First-principles data

a single Rh adatom at an A step (with a square microfacet), with Sn in every second site of its edge, of Rh(111) was studied in transition-state theory on PBEsol (remark: the same calculation in r2SCAN+rVV10 missed its lab check on barriers; the added element's arrangement is assumed; the prefactor is assumed, and may be tenfold off), where its rate per path of descending the step by exchange (25 °C) equals 6.6e+09 s⁻¹, its rate per path of descending the step by exchange (100 °C) equals 2.4e+10 s⁻¹ and its rate per path of descending the step by exchange (250 °C) equals 1e+11 s⁻¹.
Within transition-state theory on PBEsol with r²SCAN+rVV10's prefactor, a single Al adatom at a close-packed step of Ag(100) (remark: the same calculation in r2SCAN+rVV10 missed its lab check on barriers; the prefactor is assumed, and may be tenfold off) is found to have a rate per path of descending the step by exchange (25 °C) of 1.6e+08 s⁻¹, a rate per path of descending the step by exchange (100 °C) of 1.3e+09 s⁻¹, a rate per path of descending the step by exchange (250 °C) of 1.5e+10 s⁻¹ and a rate per path of descending the step by exchange (400 °C) of 5.9e+10 s⁻¹.